{"compound": "amorphous mixed oxide of indium, gallium and zinc in the atomic proportions 4:1:1", "system": "In atom (neighbours O at 2.04, 2.08, 2.15, 2.17 and 2.19 Å; nearest metal Ga at 2.99 Å; 4.38 Å from the defect) at an O vacancy with one H 3.5 Å away (charge 0; as H on metal; the missing O was bonded to 2 In, 1 Ga and 1 Zn; the metals nearest to the vacant site are Zn at 1.9 Å, In at 1.9 Å, Zn at 2.7 Å, In at 2.7 Å and In at 3.5 Å)", "method": "LAK on r2SCAN geometries", "remark": "a learned potential made the glass; it may ionize in a larger cell; this form is never the stable one in HSE06", "spin-up minus spin-down s-electron count in the atomic PAW sphere [electrons]": 0.002, "atomic p spin population (PAW sphere) [electrons]": 0.001, "net spin of d character in the atom's projector augmented-wave sphere [electrons]": 0.000}
{"compound": "hydroxylated monoclinic HfO₂(1̄11) slab carrying 2.3 bridging and 2.3 terminal OH groups per square nanometer", "system": "loss peak (mostly the O-H stretch of hydrogen-bonded OH bonded to two Hf) in the infrared difference spectrum (after less before, reacting groups only, field normal to the surface, 20 cm-1 line width) of the step O-H* + Ru(EtCp)(dmpd) → O-Ru(EtCp)* + Hdmpd (dmpd = 2,4-dimethylpentadienyl), cell area 1.3 nm²", "method": "r2SCAN+rVV10", "remark": "not checked against measurements; the product may have lower forms", "lost infrared intensity, normalised to one cell and quoted for a single line of matching height [km/mol]": 37}
{"compound": "GeCl₂(NCO)⁺ + Cl + 2e⁻ channel in electron ionization of gaseous GeCl₃(NCO)", "method": "CCSD(T)//ωB97X-D3(BJ)", "remark": "not checked against measurements", "thermodynamic threshold (T = 0 K) [eV]": 12.20}
{"compound": "selenium-doped germanium (Fd-3m) with a substitutional dopant concentration of 6.8×10²⁰ cm⁻³ (1.56 at.%)", "system": "neutral dopant in a -43m configuration, repeated periodically, cell clamped at the dopant-free r2SCAN lattice", "method": "DFT (r2SCAN)", "remark": "not checked against measurements", "mean Se nearest-neighbour bond length [Å]": 2.614, "Se displacement from the substitutional site [Å]": 0.00, "mean undoped-host bond length at the substitution site [Å]": 2.458}
{"compound": "bare CoSi2(111), ending in a Si-Co-Si trilayer", "system": "ordered monolayer of the thiol C4H10S (R-SH → RS* + ½ H2, R = butyl)", "method": "BEEF-vdW on rev-vdW-DF2 geometries", "remark": "this kind of calculation missed its lab check", "grafting density giving the lowest per-molecule energy (of 3.28, 4.1 and 5.47) [molecules/nm²]": 3.28}
{"compound": "AB-type thermal ALD of Ru on Ru(101̄1) (A = Ru(C₆H₆)(chd), B = NH₃)", "system": "doses: 10 Pa for 2 s then 100 Pa for 10 s, with 5 s purges, chd: 1,3-cyclohexadiene", "method": "a mean-field microkinetic model on rev-vdW-DF2 (worse than guessing on published processes)", "remark": "this model missed its lab check; the model has no sink for the precursor's carbon, so any that stays limits growth; self-limited growth", "net growth per cycle (GPC) of Ru at 400 °C [atoms/nm²]": 1.6}
{"compound": "gas-phase reaction Ru(cymene)(chd) + CH₃ → Ru(cyclo[C(CH(CH₃)₂)CHCHC(CH₂)CHCH])(chd) + CH₄", "system": "chd: 1,3-cyclohexadiene, cymene: p-cymene", "method": "PBE0-D3(BJ)//ωB97X-D3(BJ)", "remark": "the same calculation in ωB97M-V missed its lab check on activation energies", "ΔH‡(298 K) relative to separated reactants on the doublet surface [kJ mol⁻¹]": 28.3}
{"compound": "Si substituting for Co at the coincidence interface of B20 CoSi(001) with Ru(0001)", "system": "substituting on the most compressed Co site, one antisite atom per 0.96 nm², matched at 5:15 surface cells, rotated by 11.6°, Ru strained by 2.5% and -1.4%", "method": "DFT (r2SCAN)", "remark": "not checked against measurements; an idealized interface, with no sites tried inside the Ru; r2SCAN probably overstates its magnetism; the host has moments that may be an artifact; the interface was relaxed in a higher electronic state", "E_seg relative to a substitutional site in bulk CoSi (negative if bound) [eV]": -0.44}
{"compound": "SiH₃Cl* → SiH₃* + Cl* elementary reaction on Si-terminated MnP-type RhSi ((011) facet, axes b < a < c) with an F precoverage of 10.1 per nm²", "system": "surface cell area 1.58 nm²", "method": "RPBE//rev-vdW-DF2", "remark": "the layer has a lower arrangement that the search missed; the barrier may be too high, as the path starts above the reactants' lowest state; the surface itself rearranges; counts from the reactant's rearranged layer; the top may be too high, as its layer is in a higher form than the reactant's; may include a further rebuilding of the surface; a lower path, on which other bonds change too, may exist; DFT didn't follow the whole path; it binds differently on the clean surface; the clean surface's value is doubtful", "TS energy shift, covered minus clean surface, gas-referenced [eV]": 4.01}
{"compound": "orthorhombic Hf0.5Zr0.5O2 between TiN(111) electrodes with 5.6 more O per nm²", "system": "N atom (bonded to 6 Ti at 2.06 to 2.16 Å; 3.0 Å from the defect's centre; 1.1 Å into the electrode from the electrode's outer plane that the polarization points towards) at Cl on O's site (1.5 Å into the orthorhombic Hf0.5Zr0.5O2 from the electrode's outer plane that the polarization points towards) in a stack", "method": "DFT (r2SCAN)", "remark": "one small model of the interface; the oxide has a head-to-head domain wall", "Bader atomic charge Q_B(N) in the electronic ground state [e]": -1.84}
{"compound": "V₂N", "space_group": "P3̄1m", "system": "tin diffusion by exchange with a vacancy, V-site substitutional–vacancy pair, vacancy also on the V site", "method": "PBEsol on r2SCAN geometries", "remark": "not checked against measurements; activation energies built on it missed their lab check", "energy barrier for migration parallel to [001] [eV]": 3.70, "upper bound on the migration barrier for three-dimensional diffusion [eV]": 3.71, "energy of the highest solute–vacancy exchange transition state above the lowest-energy solute–vacancy pair [eV]": 3.67}
{"compound": "pristine Ni(111)", "system": "ordered monolayer of the amine C6H7N (R-NH2 → RNH2*, R = phenyl), Γ = 3.21 molecules nm⁻², 1/cell", "method": "BEEF-vdW on rev-vdW-DF2 geometries", "remark": "not checked against measurements", "per-molecule reaction energy ΔE_r (from the uncoated surface and gaseous reactant, ΔE_r < 0 favorable) [eV]": -0.73, "Φ_bare [eV]": 5.28}
{"compound": "zinc and tungsten co-doped GaN, hexagonal BN-like polymorph with planarity enforced, 25% and 8.33% of cation sites respectively", "system": "unstressed, disorder represented by a single Ga₃₂Zn₁₂W₄N₄₈ quasirandom cell", "method": "DFT (LDA)", "remark": "not checked against measurements; a structure has almost no gap, so the k-mesh may be too coarse", "E − E_wz [meV per formula unit]": 326.9}
{"compound": "O interstitial defect in a low-density amorphous InGaZnO₄ network (5.53 g cm⁻³)", "system": "where, in charge state 0, a peroxide bond joins an O lying 1.96 Å from Zn and 2.13 Å from In to an O lying 2.18, 2.24 and 2.33 Å from three In atoms", "method": "DD-PBE0", "remark": "a learned potential made the glass; not checked against measurements, and a related check on crystals missed; a single hole may be bound too weakly; one site in one model; includes a lasting rearrangement of the glass", "effective correlation energy U [eV]": -0.90}
{"compound": "the reaction CHCCHCC* → CHCC* + CHC* on Al-terminated NiAl(100)", "method": "harmonic transition-state theory on r2SCAN+rVV10//rev-vdW-DF2", "remark": "the same calculation in rev-vdW-DF2 missed its lab check on barriers; the barrier may be too low, as DFT didn't follow the whole path", "log10 of the rate constant of the forward reaction in s⁻¹ at 200 °C": -1.5, "log10 of the rate constant of the forward reaction in s⁻¹ at 300 °C": 1.0, "log10 of the rate constant of the forward reaction in s⁻¹ at 400 °C": 2.8, "log10 of the site-normalized backward rate constant in s⁻¹ at unit coverages, 300 °C": -0.1}
{"compound": "Sn on Zn's site near the interface of amorphous Al2O3 on amorphous InGaZn4O7", "system": "0.3 Å into the amorphous Al2O3 from interface 2, at a site bonded to 3 O", "method": "hybrid DFT (HSE06)", "remark": "one site in one model; a metastable level; this method missed its lab check; includes rebonding", "vertical transition level relative to the a-InGaZn₄O₇ valence band maximum, q = +1 → +2 [eV]": 0.36, "E_relax after vertical transition (+1 → +2) [eV]": 1.73, "ΔQ (+2/+1) [amu^½ Å]": 9.7}
{"compound": "amorphous ternary oxide containing indium and gallium in a mole ratio of 1 to 2", "system": "Ga atom (bonded to 4 O; to 5 O without the defect; 3.11 Å from the defect) at interstitial H (charge -1; as a hydroxyl; nearest metals Ga at 2.4 Å, In at 2.6 Å, Ga at 2.7 Å, Ga at 2.8 Å and Ga at 3.1 Å)", "method": "DFT (r2SCAN)", "remark": "such values missed their lab check; a learned potential made the glass; metals trap two of the electrons, and in HSE06 such forms are almost never as stable as charge +1; includes a lasting rearrangement of the glass", "⁷¹Ga quadrupole coupling constant (C_Q) [MHz]": 15.5, "EFG asymmetry parameter η": 0.18}
{"compound": "amorphous ternary oxide containing indium and gallium in a mole ratio of 2 to 1", "system": "O atom (bonded to 3 In and 1 Ga; 2.99 Å from the defect) at an O vacancy holding one H (charge +1; as H on metal; the missing O was bonded to 2 In and 2 Ga; nearest metals Ga at 1.8 Å, In at 2.2 Å, Ga at 2.3 Å, In at 2.4 Å and Ga at 3.4 Å)", "method": "DFT (r2SCAN)", "remark": "not checked against measurements; a learned potential made the glass; the structure isn't a minimum in HSE06; without the cell's charged background, about 0.2 eV higher per unit of positive charge; with the core hole its sign may differ", "initial-state chemical shift of the O 1s binding energy from its mean in the defect-free film [eV]": 0.06, "initial-state O 1s core-level shift (CLS) from the same atom's binding energy in the pristine structure [eV]": 0.03}
{"compound": "SiH₃SiH₂* → SiH₃* + SiH₂* on Si/Ti-terminated Ti₅Si₃(0001)", "method": "harmonic transition-state theory on r2SCAN+rVV10//rev-vdW-DF2", "remark": "the same calculation in rev-vdW-DF2 missed its lab check on barriers; run without spin, with rev-vdW-DF2's change with spin added; the program warned about an electronic state; an earlier saddle may be higher", "log10 of the rate constant of the forward reaction in s⁻¹ at 200 °C": 6.4, "log10 of the rate constant of the forward reaction in s⁻¹ at 300 °C": 7.6, "log10 of the rate constant of the forward reaction in s⁻¹ at 400 °C": 8.4, "log10 of the site-normalized backward rate constant in s⁻¹ at unit coverages, 300 °C": -1.0}
{"compound": "bilayer of GaSe-type GaInS2 (S-Ga-In-S from the bottom) on PtSe2 in AbC BaaB stacking", "system": "stacking sequence read from the bottom up, capital letters denote anions, lattice-matched by strain", "method": "r2SCAN+rVV10", "remark": "not checked against measurements", "VBM relative to the vacuum level above (at 0.21 of the way from Γ to K) [eV]": -6.222, "contribution of layer 1 from the bottom to the valence band maximum [%]": 72, "contribution of layer 2 from the bottom to the valence band maximum [%]": 28, "CBM energy vs. the upper vacuum level (at 0.48 of Γ→M) [eV]": -4.724, "proportion of the conduction-band-edge state localised in layer 1 from the bottom [%]": 96, "proportion of the conduction-band-edge state localised in layer 2 from the bottom [%]": 4}
{"compound": "amorphous ternary oxide containing gallium and zinc in a mole ratio of 1 to 1", "system": "O atom (bonded to 3 Ga and 1 Zn; to 2 Ga and 1 Zn without the defect; 2.44 Å from the defect) at an O vacancy holding two H (charge 0; as two H on metals; the missing O was bonded to 2 Ga and 1 Zn; nearest metals Ga at 1.8 Å, Ga at 1.9 Å, Zn at 2.4 Å, Zn at 2.6 Å and Ga at 3.4 Å)", "method": "HSE06 on r2SCAN geometries", "remark": "such values missed their lab check; a learned potential made the glass; includes a lasting rearrangement of the glass", "C_Q (e²qQ/h) of ¹⁷O [MHz]": 2.82}
{"compound": "one rhodium atom replacing silicon 4.2 Å into CsCl-type RuSi from the (110) facet terminated by ruthenium and silicon", "method": "rev-vdW-DF2", "height of the rhodium atom over the uppermost atoms of the pristine surface [Å]": -4.22, "off-centre displacement of the rhodium atom [Å]": 0.00, "nearest-neighbor Rh–Ru distance [Å]": 2.55, "nearest-neighbor Rh–Si distance [Å]": 2.89, "net charge on rhodium (Bader partitioning) [e]": -0.18, "maximum atomic displacement d_max in the host [Å]": 0.07}
{"compound": "TaSi₂", "space_group": "P6₂22", "system": "P bound to the Ta vacancy, 7 Si and 2 Ta around the phosphorus atom", "method": "DFT (r2SCAN)", "remark": "not checked against measurements", "E_b of interstitial P to the vacancy (no ZPE, E_b > 0 for attraction) [eV]": 2.83, "E_bind(P_i–vacancy) incl. ZPE (attraction positive) [eV]": 2.86}
{"compound": "RuTi", "space_group": "Pm-3m", "system": "Y migration by the vacancy mechanism, on Ti's site, paired with a vacancy of Ti, rich limits set by the pure elements or spontaneous vacancies, ignoring other compounds", "method": "RPBE on r2SCAN geometries", "remark": "the same calculation in r2SCAN missed its lab check; an upper bound; diffusion in real samples may be far faster", "E_a for diffusion, equilibrium c_v, Ru-rich [eV]": 4.16, "E_a for diffusion, equilibrium c_v, Ti-rich [eV]": 5.64}